Simulation summary

PtNb2 [I4/mcm], -1.6% biaxial strain in the (001) plane; DFT-HSE06; volume: 17.1 Å³/atom
W2V [C2/m]; DFT-r2SCAN (remark: without LO-TO splitting); highest zone-center phonon frequency: 296 cm-1
NbN2F4 [P-1]; rVV10; lowest optical phonon at the zone centre (negative if imaginary): 26.46 cm⁻¹
CoAlSb [F-43m]; optPBE-vdW; lowest optical phonon at the zone centre (negative if imaginary): 204.1 cm⁻¹
Zn2BeCdS4 [P3m1], +6.75% shear strain between [1-100] and [0001]; DFT-r2SCAN; theoretical smallest direct gap: 2.309 eV
Ga2AlAs3 [Pmm2]; DFT-PBEsol; volume: 22.7 Å³/atom
CdRh3 [P6_3/mmc]; DFT (LDA); formation energy: 0.12 eV/atom
TiZr2HfO8 [P-42m], -0.5% biaxial strain in the (100) plane; optPBE-vdW; volume: 11.0 Å³/atom